[PBEsol] α-cristobalite SiO2(101) surface with 4.9 single silanol groups per nm², band of the antisymmetric C-H stretch of CH2 bonded to C and O (the lower in wavenumber of 2 such; one mode per cell) at the reacting site after the step O-HfCl3* + glycol → O-HfCl2(OCH2CH2OH)* + HCl (earlier: HfCl4 binds at O-H and loses Cl as HCl), 1.6 nm² per periodic cell (remark: not checked against measurements; another conformer than in r2SCAN+rVV10; the product may have lower forms; rough, from few k-points): infrared band strength per cell, summed over the two in-plane axes = 780 km/mol